First-principles data

Formula  Space group  Method  Remark  Net magnetic moment [μB per atom]
ZnSi6P2  I4_1/amd  r²SCAN  -  0.00
Sr3AgHBrF3  Pmmn  r²SCAN  -  0.00
Sc7O2N5  C2/m  r²SCAN  -  0.00
TaIr3H  Pm-3m  SCAN  -  0.00
PrBi2  P2_1/c  r2SCAN+rVV10  4f moments left out  0.00
Y3Pd7Au2  Cmmm  r2SCAN+rVV10  -  0.00
Ac2MnO4  P4_2/ncm  r2SCAN+U  -  0.00
Y2ScN3  P-3m1  r²SCAN  -  0.00
Li2FeRhO4  Imma  r2SCAN+U  -  0.00
Ag2GeTe3  Cc  r2SCAN+rVV10  -  0.00
BaPr3Cu4  P-6m2  r2SCAN+rVV10  4f moments left out  0.05
KCa3N12  P6/mmm  r²SCAN  -  0.00
Ti3HgCd  I4mm  GGA-PBEsol  -  0.00
Rh2Te  Pnma  GGA-PBEsol  -  0.00
MgNiZn2Ge  P4/nmm  GGA-PBEsol  -  0.00
Mg2In4Se3S5  P3m1  r2SCAN+rVV10  -  0.00
Cs2Se2S  Pmn2_1  r²SCAN  -  0.00
HfTa2Nb5  Cmmm  r²SCAN  -  0.00
LiAl(CN2)2  Pbcn  B3LYP  -  0.00
cobalt mononitride  F-43m  r²SCAN  -  0.00
K2ZnGeS4  C2/c  HSE  -  0.00
Sr6Cu2O9  P4/mnc  r2SCAN+U  -  0.00
Cs3NiO3  P2_1/c  r2SCAN+U  the magnetic order is undecided  0.43
Zn2GaO2N  P63mc  HSE  -  0.00